Computed values

Q: What does HSE06 ΔSCF on r2SCAN+rVV10 geometries give for a Ta atom (in a molecule with no bond to the surface; bonded to 5 N) of intact adsorbed Ta(NMe2)5 on hydrogen-passivated Si(100)-2×1 surface with a single H on every dimer atom (coverage 0.85 per nm²) (remark: its lab check passed, but had no case like this; its calibration, in a metal, may not carry over; less sure for a transition metal in a compound)?
A: The Ta 4f7/2 core ionization energy (relative to the vacuum level of the surface with no adsorbate, calibrated using one experimental peak) is 28.62 eV.

Q: What does PBEsol on HSE06 geometries give for the Ga-P pair (Ga_{Si}–P_{Si}) in α-quartz silicon(IV) oxide [P3₂21] (charge +1, spin 1/2, about C1 symmetry, nucleus: O with 2 Si at 1.59 to 1.64 Å, 2.59 Å from the atom with the most spin) (remark: HSE06, which gave the structure, may spread the hole too far)?
A: The isotropic ¹⁷O HFCC is -0.52 MHz, the anisotropic ¹⁷O hyperfine coupling constant b (A∥ = a + 2b) is -8.06 MHz, the electric quadrupole interaction constant eQV_zz/h of O-17 is -4.83 MHz and the ∫(ρ↑ − ρ↓) dV over the atom's Voronoi cell is 0.048 electrons.

Q: What does LAK ΔSCF on r2SCAN geometries give for an O atom (neighbours Ga at 1.89 Å (which has 4 O), Ga at 1.97 Å (4 O), Zn at 2.10 Å (4 O), In at 2.19 Å (5 O); 2.48 Å from the defect) at an O vacancy holding one H (charge -1; as H on metal; the missing O was bonded to 2 In, 1 Ga and 1 Zn; nearest metals Zn at 2.0 Å, In at 2.2 Å, In at 2.3 Å, Ga at 2.5 Å and Ga at 3.3 Å) in amorphous phase of In-Ga-Zn-O with 4:1:1 cation stoichiometry (remark: not checked against measurements; a learned potential made the glass; it may ionize in a larger cell; metals trap two of the electrons, and in HSE06 such forms are almost never as stable as charge +1; without the cell's charged background, about 0.2 eV higher per unit of positive charge)?
A: The O 1s core-level binding energy shift relative to the O average in the defect-free film is 1.03 eV.

Task: estimate the rev-vdW-DF2//r2SCAN+rVV10 result for the reaction H2(g) + Cl* → H* + HCl(g) (exchange with a surface group; the molecule's H atom bonds to the surface group's Cl atom, and the rest of the molecule stays on the surface) at a surface Al atom on otherwise unpassivated AlSb(110) surface (a neighbouring Sb bears H, 1.61 nm² cell) (remark: not checked against measurements).
Answer: energy of the separated products relative to the separated reactants 1.51 eV

Q: What does PBE0-D3(BJ)/SMD//B3LYP-D4 give for cleavage of the Si-O bond at Si(CH₃)₂-O by the HF₂⁻ anion in water, low-κ organosilicate ring model Si(CH₃)₂O(SiH₂O) (3 further explicit waters, etchant at 1 mol/L, associative path) (remark: this method missed its lab check; the change with temperature is unreliable)?
A: The lg(k/s⁻¹) per bond from Eyring theory at 80 °C and c(etchant) = 1 mol/L is 5.7.

Task: estimate the r2SCAN ΔSCF result for an O atom (neighbours Ga at 1.89 Å (which has 4 O), In at 2.06 Å (5 O), In at 2.16 Å (6 O)) in amorphous phase of In-Ga-Zn-O with 3:2:1 cation stoichiometry (defect-free, quenched sample 8) (remark: not checked against measurements; a learned potential made the glass).
Answer: O 1s core-level binding energy shift relative to the O average in the defect-free film 0.23 eV

Task: estimate the r2SCAN+rVV10 result for a shorted capacitor of wurtzite AlN (0001) between W(110) electrodes (8 cation planes thick, bcc W strained to fit the film, abrupt single-domain model, polarized from bottom to top, with one N vacancy in the layer of cation plane 2 from the bottom, one per 42 Å², neutral cell, planes counted from the interface that the polarization points away from) (remark: not checked against measurements).
Answer: local cation–anion polar displacement normal to the interface at cation plane 8 0.64 angstrom

Task: estimate the HSE06-D3(BJ)//r2SCAN+rVV10 result for a neutral Sn atom on In's site in clean InN (101̄0) (1.61 nm² cell) (remark: r2SCAN+rVV10 missed its lab check; its electronic state is in doubt).
Answer: E_seg(6→surface), negative = favourable 0.04 eV, E_seg (layer 6 → layer 2), negative if favorable -0.46 eV, E_seg (layer 6 → layer 3), negative if favorable 0.12 eV and energy of the atom in the fourth layer relative to the sixth layer -0.12 eV

Task: estimate the r2SCAN+rVV10//rev-vdW-DF2 result for RhCl(PF₃)₂* → RhCl(PF₃)* + PF₃* on Rh(211) precovered with 5.6 Cl atoms/nm² (1.78 nm² cell) (remark: the same calculation in rev-vdW-DF2 missed its lab check on clean surfaces' barriers; the slab's lower magnetic state isn't used).
Answer: transition-state energy relative to the gas-phase reactant -3.45 eV

Q: What does r2SCAN+rVV10 give for the hydroxylated MgO(111) surface (13.1 bridging OH per nm²) after substitution of 6.6 OH per nm² with Br (0.92 nm² cell) (remark: a rebuilt layer, which a real surface needn't reach)?
A: The number of broken back bonds per cell is 3.

Task: estimate the RPBE//rev-vdW-DF2 result for the reaction CH₂CHCH₂* → CH₂CHCH* + H* on Ni-terminated δ-Ni₂Si(100) (axes b < a < c) precovered with 5.7 SiCl per nm² (1.05 nm² cell) (remark: the layer rearranges into a higher form than its reference, and a lower one may exist).
Answer: activation energy from the adsorbed reactant 1.42 eV, E_a,rev (from separately adsorbed products) 0.80 eV and E_TS(covered) − E_TS(clean), both relative to the gas phase 1.01 eV

Q: What does hybrid DFT (HSE06) give for O_i point defect near the interface of a-HfO₂ on a-InGaZn₄O₇ (1.6 Å into the amorphous HfO2 from interface 2, bonded to 1 O at charge +2, bonded to 1 Hf + 1 In + 2 Zn at charge -2) (remark: one site in one model)?
A: The net spin polarization N↑ − N↓ in charge state 0 is 0.00 Bohr magnetons, the nearest-neighbor distance of the O atom, to O, charge state 0 is 1.453 angstrom and the intrinsic atomic orbital (IAO) partial charge of O in charge state 0 is -0.47 e.